Calculated properties

Formula  Symmetry  System  Theory  Remark  Result
HfO2  Pca21  Zr on Hf's site, charge -1, spin 1/2, about C1 symmetry, nucleus: O with 3 Hf at 2.12 to 2.24 Å and 1 Zr at 2.22 Å, 2.22 Å from the atom with the most spin  DD-PBE0 on HSE06 geometries  the electron may be partly the host's own  isotropic ¹⁷O hyperfine coupling a -5.36 MHz; axial ¹⁷O hyperfine coupling b (A∥ = a + 2b) -5.47 MHz; quadrupole coupling eQVzz/h of ¹⁷O 1.25 MHz; net spin on the atom (in its Voronoi cell) 0.069 electrons
hexagonal lanthana  P-3m1  Fe incorporated on the La sublattice (Fe_La), charge +3, spin 2, about C1 symmetry, nucleus: O with 1 Fe at 1.70 Å and 3 La at 2.65 to 2.94 Å, 1.7 Å from the atom with the most spin  DD-PBE0 on HSE06 geometries  this charge is never the stable one; a lower, rearranged state exists  isotropic ¹⁷O hyperfine coupling a -9.15 MHz; axial ¹⁷O hyperfine coupling b (A∥ = a + 2b) 9.32 MHz; quadrupole coupling eQVzz/h of ¹⁷O -6.70 MHz; net spin on the atom (in its Voronoi cell) 0.141 electrons
α-aluminum oxide  -  vanadium incorporated on the Al sublattice, charge 0, spin 1, about C3 symmetry, nucleus: O with 3 Al at 1.85 to 1.99 Å and 1 V at 2.03 Å, 2.03 Å from the atom with the most spin, mean of 3 alike  HSE06  -  isotropic ¹⁷O hyperfine coupling a 0.31 MHz; axial ¹⁷O hyperfine coupling b (A∥ = a + 2b) 0.83 MHz; quadrupole coupling eQVzz/h of ¹⁷O 2.49 MHz; field-gradient asymmetry η 0.37; net spin on the atom (in its Voronoi cell) 0.014 electrons; net p spin on the atom (in its PAW sphere) -0.002 electrons
tetragonal STO  -  vanadium incorporated on the Ti sublattice, charge 0, spin 1/2, about C1 symmetry, nucleus: O with 1 V at 1.75 Å, 1 Ti at 2.19 Å and 2 Sr at 2.70 to 2.73 Å, 1.75 Å from the atom with the most spin  r2SCAN on HSE06 geometries  some of the distortion may be the host's own; in a test radical the isotropic part was over 25% off the all-electron value  isotropic ¹⁷O hyperfine coupling a 8.51 MHz; axial ¹⁷O hyperfine coupling b (A∥ = a + 2b) -1.77 MHz
wurtzite zinc oxide  P6_3mc  Mg–Li defect pair (Mg_Zn–Li_Zn), charge 0, spin 1/2, about Cs symmetry, nucleus: O with 1 Li at 1.88 Å and 3 Zn at 1.94 to 1.95 Å, 3.41 Å from the atom with the most spin, mean of 2 alike  r2SCAN on HSE06 geometries  in a test radical the isotropic part was over 25% off the all-electron value  isotropic ¹⁷O hyperfine coupling a -3.38 MHz; axial ¹⁷O hyperfine coupling b (A∥ = a + 2b) -4.38 MHz
monoclinic zirconium dioxide  -  Tc incorporated on the Zr sublattice (Tc_Zr), charge +2, spin 1/2, about C1 symmetry, nucleus: O with 1 Tc at 1.98 Å and 2 Zr at 2.12 to 2.13 Å, 1.98 Å from the atom with the most spin  PBEsol on HSE06 geometries  -  isotropic ¹⁷O hyperfine coupling a -0.47 MHz; axial ¹⁷O hyperfine coupling b (A∥ = a + 2b) -4.05 MHz; quadrupole coupling eQVzz/h of ¹⁷O -4.42 MHz; net spin on the atom (in its Voronoi cell) 0.020 electrons
HZO  Pc  Si–C defect pair (Si_Hf–C_O), polar orthorhombic phase, Hf and Zr in alternate (001) planes, charge -1, spin 1/2, on the O site with 2 Hf and 2 Zr at a mean 2.19 Å, about C1 symmetry, nucleus: O with 2 Zr at 2.03 to 2.12 Å and 1 Hf at 2.04 Å, 2.48 Å from the atom with the most spin  HSE06  this charge is never the stable one  isotropic ¹⁷O hyperfine coupling a -42.1 MHz; axial ¹⁷O hyperfine coupling b (A∥ = a + 2b) -9.72 MHz; quadrupole coupling eQVzz/h of ¹⁷O -0.83 MHz; field-gradient asymmetry η 0.54; net spin on the atom (in its Voronoi cell) 0.066 electrons; net s spin on the atom (in its PAW sphere) 0.005 electrons
bixbyite yttria  -  Zr–Ge defect pair (Zr_Y–Ge_Y), charge +1, spin 1/2, on the Y site with 6 O at a mean 2.28 Å and the Y site with 6 O at a mean 2.28 Å, about C1 symmetry, nucleus: O with 1 Ge at 1.84 Å and 3 Y at 2.33 to 2.44 Å, 1.84 Å from the atom with the most spin  HSE06  this charge is never the stable one  isotropic ¹⁷O hyperfine coupling a -49.8 MHz; axial ¹⁷O hyperfine coupling b (A∥ = a + 2b) -13.7 MHz; quadrupole coupling eQVzz/h of ¹⁷O -4.54 MHz; field-gradient asymmetry η 0.35; net spin on the atom (in its Voronoi cell) 0.081 electrons; net s spin on the atom (in its PAW sphere) 0.006 electrons
rock-salt magnesium oxide  -  Ti–B defect pair (Ti_Mg–B_Mg), charge +1, spin 1, about C1 symmetry, nucleus: O with 1 B at 1.39 Å, 3 Mg at 2.11 to 2.26 Å and 1 Ti at 2.25 Å, 2.25 Å from the atom with the most spin  PBEsol on HSE06 geometries  -  isotropic ¹⁷O hyperfine coupling a -13.0 MHz; axial ¹⁷O hyperfine coupling b (A∥ = a + 2b) 0.71 MHz; quadrupole coupling eQVzz/h of ¹⁷O -3.34 MHz; net spin on the atom (in its Voronoi cell) 0.058 electrons
α-quartz silica  P3_221  Sn–P defect pair (Sn_Si–P_Si), charge 0, spin 1/2, about C1 symmetry, nucleus: O with 2 Si at 1.61 to 1.62 Å, 3.33 Å from the atom with the most spin  PBEsol on HSE06 geometries  -  isotropic ¹⁷O hyperfine coupling a -17.9 MHz; axial ¹⁷O hyperfine coupling b (A∥ = a + 2b) -1.83 MHz; quadrupole coupling eQVzz/h of ¹⁷O -5.16 MHz; net spin on the atom (in its Voronoi cell) 0.034 electrons
rutile germania  -  Ga incorporated on the Ge sublattice (Ga_Ge), charge 0, spin 1/2, about Cs symmetry, nucleus: O with 3 Ge at 1.86 to 1.92 Å, 2.66 Å from the atom with the most spin, mean of 2 alike  PBEsol on HSE06 geometries  -  isotropic ¹⁷O hyperfine coupling a -1.08 MHz; axial ¹⁷O hyperfine coupling b (A∥ = a + 2b) -4.68 MHz; quadrupole coupling eQVzz/h of ¹⁷O 7.24 MHz; net spin on the atom (in its Voronoi cell) 0.027 electrons
hafnium silicate  I4_1/amd  F–F defect pair (F_O–F_O), charge +1, spin 1/2, about C2 symmetry, nucleus: O with 1 Si at 1.63 Å and 2 Hf at 2.13 to 2.31 Å, 3.22 Å from the atom with the most spin, mean of 2 alike  PBEsol on HSE06 geometries  this charge is never the stable one  isotropic ¹⁷O hyperfine coupling a -6.30 MHz; axial ¹⁷O hyperfine coupling b (A∥ = a + 2b) -1.27 MHz; net spin on the atom (in its Voronoi cell) 0.015 electrons